Calculated properties

Compound & Symmetry & Case & Functional & Remark & Result \\
\hline
Ag2SbAlTe4 & I-4, tetragonal & - & HSE06 & without LO-TO splitting & top zone-centre optical mode 290 1/cm \\
TaMoCoPt & Pmmm, orthorhombic & - & MN12-SX & - & calculated bandgap energy 0.0 eV \\
MgAl2SeS2Te & P1 & - & SevenNet-0 (machine-learned potential) & - & E_form -1.0 eV per atom \\
FeCo4Mn & P6/mmm, hexagonal & -1.2% uniaxial strain along [0001] & MEAM (force field) & - & E(ε) − E(0) 1.468 meV atom⁻¹; uniaxial tensile stress (negative in compression) -3.518 GPa \\